First-principles data

According to harmonic transition-state theory on r2SCAN+rVV10//rev-vdW-DF2, the reaction CHC* → CH* + C* on Sc/Si-terminated ScSi(010) (axes c < a < b) (remark: the same calculation in rev-vdW-DF2 missed its lab check on barriers) has a log10 kf(200 °C) in s⁻¹ of -5.1, a log10 kf(300 °C) in s⁻¹ of -1.9, a log10 kf(400 °C) in s⁻¹ of 0.3 and a log10 of the reverse rate constant in s⁻¹ at 300 °C, per site at unit coverages of 3.3.

At the harmonic transition-state theory on r2SCAN+rVV10//rev-vdW-DF2 level, Ir(100): N2* → 2 N* (remark: the same calculation in rev-vdW-DF2 missed its lab check on barriers) shows a log10 kf(200 °C) in s⁻¹ of -0.8, a log10 kf(300 °C) in s⁻¹ of 1.3, a log10 kf(400 °C) in s⁻¹ of 2.8, a log10 of the reverse rate constant in s⁻¹ at 300 °C, per site at unit coverages of 3.6 and a log10 of the reaction probability per gas-surface collision at 300 °C of -7.2.

At the harmonic transition-state theory on RPBE//rev-vdW-DF2 level, *CH3CH(CH3)OH → *CH3CH(CH2)OH + *H on C6H6*-precovered Mo(110), 1.7 C6H6* nm⁻² (1.75 nm² cell) (remark: may be too fast, as any rise to the separated fragments isn't counted; the reactant is unbound in this method, so this means little) shows a log10 kf(200 °C) in s⁻¹ of 1.3, a log10 kf(300 °C) in s⁻¹ of 3.2 and a log10 kf(400 °C) in s⁻¹ of 4.6.

According to harmonic transition-state theory on r2SCAN+rVV10//rev-vdW-DF2, MoOCl* dissociation to MoO* + Cl* over Si-precovered, Si-terminated Mo3Si(110) (14.8 adatoms/nm²) (1.35 nm² cell) (remark: the same calculation in rev-vdW-DF2 missed its lab check on clean surfaces' barriers; an adsorbed state may be short-lived; the layer has a lower arrangement that the search missed; the surface itself rearranges) has a log10 kf(200 °C) in s⁻¹ of 7.2, a log10 kf(300 °C) in s⁻¹ of 8.1 and a log10 kf(400 °C) in s⁻¹ of 8.7.

According to harmonic transition-state theory on r2SCAN+rVV10//rev-vdW-DF2, the reaction Ru(cymene)(tmm)* + O* → Ru(cyclo[C(C(CH3)2)CHCHC(CH3)CHCH])(tmm)* + OH* on Ru(0001) precovered with 5.0 O per nm² (1.59 nm² cell, cymene: p-cymene, tmm: trimethylenemethane) (remark: the same calculation in rev-vdW-DF2 missed its lab check on clean surfaces' barriers; may be too fast, as any rise to the separated fragments isn't counted) has a log10 of the forward rate constant in s⁻¹ at 200 °C, per site at unit coverages of -2.9, a log10 of the forward rate constant in s⁻¹ at 300 °C, per site at unit coverages of 0.2 and a log10 of the forward rate constant in s⁻¹ at 400 °C, per site at unit coverages of 2.4.

At the harmonic transition-state theory on RPBE//rev-vdW-DF2 level, the splitting of surface-bound Ni(CH2CHCH2)2 into surface-bound Ni(CH2CHCH2)(CH2CHCH) and H on the Ni/Si-terminated (111) face of NiSi already carrying 5.2 CH3 adsorbates per square nanometer (1.16 nm² cell) (remark: the surface itself rearranges; the layer rearranges into a higher form than its reference, and a lower one may exist; may be too fast, as any rise to the separated fragments isn't counted; the reactant is unbound in this method, so this means little) shows a log10 kf(200 °C) in s⁻¹ of -22.2, a log10 kf(300 °C) in s⁻¹ of -16.7 and a log10 kf(400 °C) in s⁻¹ of -12.8.

According to harmonic transition-state theory on rev-vdW-DF2, the surface reaction SiBrN(CH3)2(ad) → N(CH3)2(ad) + SiBr(ad) on Si-terminated TiSi2(021) (C49 phase, axis order a < c < b) (remark: this method missed its lab check on barriers) has a log10 kf(200 °C) in s⁻¹ of 10.6, a log10 kf(300 °C) in s⁻¹ of 11.0, a log10 kf(400 °C) in s⁻¹ of 11.4 and a log10 of the reverse rate constant in s⁻¹ at 300 °C, per site at unit coverages of 7.2.

At the harmonic transition-state theory on rev-vdW-DF2 level, CH3I_ads → CH3_ads + I_ads on aluminum-terminated NiAl(100) (remark: this method missed its lab check on barriers) shows a log10 kf(200 °C) in s⁻¹ of 10.0, a log10 kf(300 °C) in s⁻¹ of 10.4, a log10 kf(400 °C) in s⁻¹ of 10.7, a log10 of the reverse rate constant in s⁻¹ at 300 °C, per site at unit coverages of -10.6 and a log10 of the reaction probability per gas-surface collision at 300 °C of 0.0.